DFT results

Compound & Symmetry & Functional & Density [g/cm³] & Cohesive energy [eV/atom] & States at Fermi level [per eV per atom] \\
\hline
LuScCo$_2$Si$_4$ & Amm2 & DFT (r2SCAN) & 6.56 & 5.23 & 0.36 \\